We ran DFT (r2SCAN) on olivine Mg2GeO4 and found that its crystallographic density D_x is 4.05 g/cm3, its signed distance to the hull of all other phases (positive above) is 22 meV atom⁻¹ and its cohesive energy is 5.20 eV per atom. As measured, it has a density of 4.02 g/cm³ (orthorhombic). When cryolite-type K3YF6 (space group P2_1/c) is calculated with DFT (r2SCAN), the shear modulus G is 14 GPa and the Young's modulus (Y) is 37 GPa. We ran r2SCAN+rVV10 on Ta2Ni3S8 (space group Pbam) and found that its crystallographic density D_x is 5.59 g/cm3, its signed distance to the hull of all other phases (positive above) is -30 meV atom⁻¹ and its cohesive energy is 5.18 eV per atom. When CsHg4Ga5Se12 (space group P1) is calculated with r2SCAN+rVV10, the crystallographic density D_x is 6.27 g/cm3, the signed distance to the hull of all other phases (positive above) is -8 meV atom⁻¹ and the cohesive energy is 2.97 eV per atom. When Ca3AsN (space group Pnma) is calculated with DFT (r2SCAN), the calculated E_g is 1.28 eV. When TiTa2N4 (space group Cmcm) is calculated with DFT (r2SCAN) (remark: the magnetic order is undecided), the maximum local magnetic moment is 0.06 μB, the magnetic polarization J is 0.02 T, the abs(P(E_F)) is 35 % and the energy gain of the FM state over the most stable alternative spin configuration is 1 meV per magnetic atom. We ran the study of doping limits (r2SCAN, against HSE06's band edges) on Na2SiO3 (space group Cmc2_1) and found that its n-type pinning energy below the CBM is -0.25 eV and its lowest Fermi level attainable by p-type doping, referenced to the VBM is 0.32 eV. When ZrCuSi (space group Pnma) is calculated with DFT (r2SCAN), the K_0 is 156 GPa. We ran hybrid DFT (HSE06) on RbK2SmV2O8 (space group P-3m1) (remark: 4f levels left out) and found that its calculated E_g^dir is 5.09 eV. When a (211)-oriented Sr2Au3Zn5 surface (space group Ibam) is calculated with DFT (r2SCAN), the surface formation energy is 0.82 J m-2. When Ti6ZnSn (space group Pm-3) is calculated with DFT (r2SCAN), the magnetic moment is 0.00 μB per atom. We ran DFT (r2SCAN) on Ca3Al2Ge2 (space group Immm) and found that its crystallographic density D_x is 3.05 g/cm3, its signed distance to the hull of all other phases (positive above) is -12 meV atom⁻¹, its cohesive energy is 3.64 eV per atom and its D(E_F) is 0.25 per eV per atom. When Na3MoN3 (space group Cc) is calculated with r2SCAN+rVV10, the enthalpy of formation is -0.56 eV per atom. When Sr7Cu16MgO24 (space group C2) is calculated with r2SCAN+U, the shear modulus G is 44 GPa and the Young's modulus (Y) is 115 GPa. When SbTeS5 (space group P1) is calculated with r2SCAN+rVV10, the K_0 is 11 GPa. When BiSc3Nb4(PO4)8(SO4)4 (space group P1) is calculated with r2SCANh, the V/N is 14.5 Å³/atom. We ran DFT (r2SCAN) on the (112) surface of SrRhPtSn2 (space group P4/nmm) and found that its surface formation energy is 0.96 J m-2. When Cu replacing Mg (Cu_Mg) in zincblende MgS is calculated with r2SCAN, against HSE06's band edges, the donor ionization energy is 3.83 eV, the acceptor level above the VBM is 2.07 eV, the deepest defect level measured from the nearest band edge is 2.07 eV, the defect-related photoluminescence (PL) peak energy is 2.08 eV and the classical capture barrier height in the configuration coordinate diagram is 2.85 eV. We ran DFT (r2SCAN) on LiGdP4O12 (space group C2/c) and found that its shear modulus G is 37 GPa and its Young's modulus (Y) is 92 GPa. When Sc3In2Te6 (space group C2/m) is calculated with r2SCAN+rVV10, the K_0 is 36 GPa. When La2Cu3Zn2 (space group Cmcm) is calculated with r2SCAN+rVV10, the K_0 is 75 GPa. When a (10-10)-oriented La3Pd2Cu3 surface (space group P-62m) (sites: 1) is calculated with RPA, on RPBE's structures (remark: relaxed again to an a axis 8% longer than its try's), the hydrogen adsorption energy in the random phase approximation is -0.60 eV. We ran r2SCAN+rVV10 on a (01-15)-oriented Ti3N2 surface (space group R-3c) and found that its surface formation energy is 2.89 J m-2. We ran HSE06+D3 on Zn2GeTe4 (space group I-42m) and found that its calculated E_g^dir is 1.55 eV, its calculated energy gap including spin-orbit interaction is 0.77 eV, its crystallographic density D_x is 5.84 g/cm3 and its signed distance to the hull of all other phases (positive above) is 32 meV atom⁻¹. We ran DFT (r2SCAN) on a (001)-oriented Hf5C4O surface (space group C2/m) and found that its vacuum work function is 3.17 eV. We ran DFT (r2SCAN) on interstitial Se in thortveitite-type Sc2Ge2O7 (space group C2/m) and found that its V(host + one Se atom) − V(host) is 10.9 Å^3 and its change in total magnetic moment of the cell on adding one Se atom is 0.00 μB. When an interstitial H atom (H_i) in Cu2Nb8O21 (space group C2/m) is calculated with r2SCAN, against HSE06's band edges, the donor ionization energy is 0.23 eV, the deepest defect level measured from the nearest band edge is 0.23 eV, the acceptor level above the VBM is 2.02 eV and the defect formation energy of interstitial hydrogen in the +1 charge state for E_F at the top of the valence band is -0.39 eV. When LaPd2Ga (space group Pnma) is calculated with DFT (r2SCAN), the V/N is 19.9 Å³/atom. When ordered MoTe0.5Se1.5 (space group P3m1) is calculated with HSE06+D3, the V/N is 19.8 Å³/atom. When MgNiGeO4 (space group Pnma) is calculated with r2SCAN+U, the K_0 is 134 GPa. When Y3GaN (space group Pm-3m) is calculated with r2SCAN+rVV10, the K_0 is 97 GPa. We ran DFT (r2SCAN) on Rb2LiPO4 (space group Cmc2_1) and found that its crystallographic density D_x is 3.64 g/cm3, its signed distance to the hull of all other phases (positive above) is -21 meV atom⁻¹ and its cohesive energy is 4.68 eV per atom.